Calculated properties

| Crystal | Symmetry | System | Functional | Remark | Result | expt. |
|---|---|---|---|---|---|---|
| tetragonal YNi2Ge2 | No. 139 | - | r2SCAN | - | lattice constant a 4.0383 Å; lattice constant c 9.7522 Å | a = 4.042, c = 9.776 Å (ThCr2Si2 type) |
| gaseous Al(tBu)Cl2⁺ | - | doublet, cation of: (tert-butyl)dichloroaluminium | ωB97X-D3(BJ) | - | Al-C distance (center to ligand) 2.140 Å; Al-Cl distance (center to ligand) 2.036 Å; smallest C-Al-Cl angle 113 degrees; largest C-Al-Cl angle 114 degrees; Cl-Al-Cl angle 133 degrees | - |
| zero-bias (short-circuit) wurtzite AlN(0001) capacitor with two SrO-terminated SrMoO3(001) contacts | - | 8 cation planes thick, cubic perovskite SrMoO3 strained to fit the film, single domain, planes counted from the interface that the polarization points away from | r2SCAN+rVV10 | not checked against measurements; an electrode reconstructed; an interface reacted | out-of-plane polar cation-anion offset in cation plane 1 0.87 Å; out-of-plane polar cation-anion offset in cation plane 2 0.52 Å; out-of-plane polar cation-anion offset in cation plane 3 0.52 Å; out-of-plane polar cation-anion offset in cation plane 4 0.53 Å; out-of-plane polar cation-anion offset in cation plane 5 0.52 Å; out-of-plane polar cation-anion offset in cation plane 6 0.52 Å | - |
| non-crystalline In-Ga oxide of metal composition In:Ga = 3:1 | - | Ga atom (bonded to 4 O at 1.84 to 1.93 Å), no defects, quench #4 | r2SCAN with semicore states | such values missed their lab check; a learned potential made the glass; the sign means little, as η is near 1 | quadrupole coupling C_Q of ⁷¹Ga -14.2 MHz | - |
| gaseous AlH2(OMe2) | - | name: (dimethyl ether)dihydridoaluminium | ωB97M-V//ωB97X-D3(BJ) | not checked against measurements | adiabatic ionization energy 5.08 eV | - |
| Cl(ads) on bare TiN(100), atomic adsorption | - | at an adsorbate coverage of 0.86 per square nanometre | rev-vdW-DF2 | the same calculation in r2SCAN+rVV10 missed its lab check | adsorption energy (negative if bound) -3.97 eV; adsorption energy (against half a free Cl2 molecule) -2.55 eV | - |
| amorphous SiO2 with 4.1×10¹⁴ OH/cm² | - | trimethylindium adsorbed on a full inhibitor layer of (dimethylamino)trimethylsilane (bound by SiMe3(NMe2) + H* → SiC3H9* + C2H7N; 2.8 per nm²), 1.45 nm² supercell | transition-state theory on ωB97M-V//r2SCAN+rVV10 | not checked against measurements; one patch of a glass that a learned potential made; the slab has a lower form; with estimated vibrations | Arrhenius activation energy of molecular desorption (250 °C) 0.59 eV; log10 of the rate constant of molecular desorption in s⁻¹ (150 °C) 9.2; log10 of the rate constant of molecular desorption in s⁻¹ (250 °C) 10.6; log10 of the rate constant of molecular desorption in s⁻¹ (350 °C) 11.5 | - |
| complex of a regular Si–Si bond and added O close to the Si(001)–SiO2 interface (structural model 3) | - | 1.6 Å on the silicon side of interface no. 1 | HSE06 | one site in one model | net spin moment (charge state 0) 0.00 μB; length of the O atom's shortest bond, to Si (charge state 0) 1.641 Å; intrinsic atomic orbital (IAO) charge of the O atom (charge state 0) -0.91 e | - |
| orthorhombic Si2N2O | No. 36 | silicon-site aluminum adjacent to the hydrogen interstitial (Al_Si–H_i), charge +1, spin 1/2, about C1 symmetry, nucleus: N with 3 Si at 1.72 to 1.76 Å, 2.76 Å from the atom with the most spin | HSE06 | - | principal ¹⁴N hyperfine value (smallest in size) 1.83 MHz; principal ¹⁴N hyperfine value (middle in size) 1.93 MHz; principal ¹⁴N hyperfine value (largest in size) 10.6 MHz; core-polarization part of the isotropic ¹⁴N hyperfine coupling -2.74 MHz | - |
| GeCl4/hydroxylated anatase TiO2(001), terminal OH density 4.7 nm⁻² | - | adsorbed as the whole molecule, 0.78 per square nanometre | r2SCAN+rVV10 | not checked against measurements; the real surface's reconstruction is left out | adsorption energy (negative if bound) -0.50 eV | - |
| bare, unpassivated (001) surface of the C54 polymorph of TiSi2 | - | C atom (bonded to H, C and N) of intact adsorbed pyridine, surface concentration Γ = 0.64 nm⁻² | r2SCAN on r2SCAN+rVV10 geometries | the thin slab distorts; the surface is metastable, as it has a lower form | Bader charge of C (ground state) 0.31 e; Bader charge of C (with the core hole, counting its charge) -0.88 e; adsorbate's gain of Bader electrons with the core hole (which overstates the charge transfer) 0.97 | - |
| 5-layer stack of WS2 in AbA CaC BcB CaC AcA stacking | - | anion positions in capital letters, lowest atomic plane first | LDA | not checked against measurements; the LDA lacks long-range dispersion | interlayer binding energy (per interface) 12.24 meV/Å² | - |
| the gas-phase dissociative ionization e⁻ + B(SH)3 → B(SH)2 + SH⁺ + 2 e⁻ | - | - | B2GP-PLYP-D3(BJ)//ωB97X-D3(BJ) | not checked against measurements | thermochemical threshold energy at 0 K 14.54 eV | - |
| HCl adsorbed on AlN(0001), with three F for every four top Al atoms | - | coverage 1.00 per nm², intact | r2SCAN+rVV10 | the slab has an unscreened polarization field; at best metastable, as a reacted form is lower in r2SCAN+rVV10; a bond of the surface opens | net Bader charge on the adsorbate -0.02 e; vacuum level shift on adsorption 0.10 eV | - |
| non-crystalline Ga-Zn oxide of metal composition Ga:Zn = 1:2 | - | O atom (bonded to 2 Ga and 1 Zn at 1.87 to 2.03 Å), no defects, quench #1 | r2SCAN with semicore states | such values missed their lab check; a learned potential made the glass | quadrupole coupling C_Q of ¹⁷O -4.18 MHz | - |
| Ce-doped t-HfO2 (P42/nmc, 6.25% Ce on cation sites) | - | fully relaxed Hf30Ce2O64 supercell, one special quasi-random structure | r2SCAN | not checked against measurements | mean optical permittivity 4.89 | - |
| orthorhombic HfZrO4 | No. 65 | zirconium-site bismuth (Bi_Zr) | HSE06 | spin-orbit coupling matters here, and is left out; the host's gap may be too narrow; this method missed its lab check | transition level above valence band (+1/-1) 2.08 eV; transition level below conduction band (+1/-1) 3.23 eV | - |
| gaseous Mn(CO)4⁻ | - | triplet, anion of: tetracarbonylmanganese | ωB97X-D3(BJ) | - | Hirshfeld charge on the Mn atom -0.14 e; least positive Hirshfeld charge on one carbonyl ligand -0.22 e; most positive Hirshfeld charge on one carbonyl ligand -0.21 e; Hirshfeld spin population on the Mn atom 1.24; lowest Hirshfeld spin population on one carbonyl ligand 0.06; highest Hirshfeld spin population on one carbonyl ligand 0.33 | - |
| Si0.5Ge0.5(100)-(2×1), with one H on each dimer atom, after adsorbing 1.6 HF per nm² | - | removal of one surface atom as SiF2(g), 1.23 nm² cell | RPBE//r2SCAN+rVV10 | not checked against measurements; a rebuilt layer, which a real surface needn't reach; an upper bound; one random arrangement of the alloy | removal energy (at the easiest site found, with any ligands taken from the surface) 2.02 eV | - |
| organosilicate glass (SiCOH) with one methyl group to each Si (modelled as Si22C22O33H66) | - | reaction Si-O + HCl → Si-Cl + H-O of one molecule with one Si-O bond, at one 1.64 Å bond picked for a low transition state, with the attacked Si bonded to O at 1.61, O at 1.64, O at 1.64 and C at 1.84 Å, and the leaving O to 2 Si at an angle of 127° to the bond | rev-vdW-DF2 on r2SCAN+rVV10 geometries | not checked against measurements; the glass is a bond-switching model | energy of the molecule beside the bond before it reacts (relative to the free gas and the empty glass) -0.49 eV | - |
| gas-phase dissociative electron attachment e⁻ + Ir(OMe)3 → Ir(OMe)2 + OCH3⁻ | - | - | PBE0-D3(BJ)//ωB97X-D3(BJ) | not checked against measurements; a ground state's spin is unsure | thermochemical threshold energy at 0 K 1.32 eV | - |
| a-SiBCN containing 8 at.% H (Si28B24N54C8H10 cell) | - | reaction B-C + NH3 → B-NH2 + H-C of one molecule with one B-C bond, single typical site: bond length 1.55 Å, B under attack with 2 N and 1 C neighbors, departing C with 2 B and 2 Si neighbors at 99°, 111° and 118° to the bond | r2SCAN on r2SCAN+rVV10 geometries | not checked against measurements; the glass is a bond-switching model; other bonds change too; this glass's gap and easiest reactions may be those of defects | energy of the molecule beside the bond before it reacts (relative to the free gas and the empty glass) -1.02 eV | - |
| polar orthorhombic (Pca21) ZrO2 with Ga on 6.25% of the cation sites and compensating vacancies on 1.56% of the O sites | - | (111) film at +2% biaxial strain, one quasi-random Zr30Ga2O63 cell | r2SCAN+rVV10 | - | mean Bader charge of Ga 2.00 e; mean Bader charge of Zr 2.69 e; mean Bader charge of O -1.34 e | - |
| clean (110) facet of W | - | HfCl4 adsorbed on a full inhibitor layer of methanethiol (bound by MeSH → CH3S* + ½ H2; 8.1 per nm²), at a gas pressure of 10 Pa, in a 1.48 nm² simulation cell | transition-state theory on r2SCAN+rVV10 | not checked against measurements; with estimated vibrations | log10 of the equilibrium fractional coverage by the intact molecule, ignoring reactions (250 °C) -9.0 | - |